Compound; Symmetry; Case; Theory; Remark; Result
basic lead chromate (Pb2CrO5); C2/m, #12; substitutional Tl on the Pb site (Tl_Pb); r²SCAN, against HSE06's band edges; -; "defect's deepest level, from the nearer band edge 1.19 eV; defect's donor level, below the conduction-band bottom 1.46 eV; defect's acceptor level, above the valence-band top 1.19 eV"
TbBi2O4Cl; P4/mmm; Pb on Bi's site; r²SCAN, against HSE06's band edges; 4f levels left out; "defect's deepest level, from the nearer band edge 0.82 eV; dopant acceptor level above the valence-band top 0.82 eV"
LaTh3N5; P3m1, #156; N vacancy defect (Vac_N); r²SCAN, against HSE06's band edges; -; defect's deepest level, from the nearer band edge 0.61 eV
Li3AlN2; Ia-3; interstitial H; r²SCAN, against HSE06's band edges; -; "defect's deepest level, from the nearer band edge 1.30 eV; defect's donor level, below the conduction-band bottom 1.30 eV; defect's acceptor level, above the valence-band top 2.85 eV"
Pb2O(SO4); C2/m; interstitial H; r²SCAN, against HSE06's band edges; -; "defect's deepest level, from the nearer band edge 1.22 eV; interstitial hydrogen's donor level below the conduction-band bottom 1.22 eV; defect's acceptor level, above the valence-band top 3.08 eV"
K4InCl5; I4/m; interstitial H; r²SCAN+rVV10, against HSE06's band edges; -; "defect's deepest level, from the nearer band edge 1.75 eV; defect's donor level, below the conduction-band bottom 2.24 eV; interstitial hydrogen's acceptor level above the valence-band top 1.75 eV"